* Si$_{0.4}$N$_{0.4}$O$_{0.2}$ glass, point defect Mg$_{i}$, ⟨…⟩ over sites: HSE06 (remark: this method missed its lab check in oxides; a learned potential made the glass) vertical CTL (0 → +1) vs. VBM 0.73 eV, vertical transition level (0 → +1), depth below the conduction band minimum 3.97 eV
* amorphous Si3N4, Se on Si's site, mean over sites: HSE06 (remark: this method missed its lab check in oxides; a learned potential made the glass; only 3 of 6 sites gave a value) vertical CTL (0 → -1) vs. VBM 3.62 eV, vertical transition level (0 → -1), depth below the conduction band minimum 0.46 eV
* O$_{0.5714}$In$_{0.1429}$Ga$_{0.1429}$Zn$_{0.1429}$ glass, point defect H$_{i}$, ⟨…⟩ over sites: HSE06 (remark: this method missed its lab check; a learned potential made the glass) vertical CTL (-1 → 0) vs. VBM 0.54 eV, vertical transition level (-1 → 0), depth below the conduction band minimum 2.13 eV
* amorphous La2Si2O7, N on O's site, mean over sites: HSE06 (remark: this method missed its lab check; a learned potential made the glass; only 2 of 6 sites gave a value) vertical CTL (+1 → 0) vs. VBM 2.94 eV, vertical transition level (+1 → 0), depth below the conduction band minimum 2.80 eV
* amorphous Ta2O5, Os on Ta's site, mean over sites: HSE06 (remark: this method missed its lab check; a learned potential made the glass; often inside a band) vertical CTL (-2 → -3) vs. VBM 4.94 eV, vertical transition level (-2 → -3), depth below the conduction band minimum -0.05 eV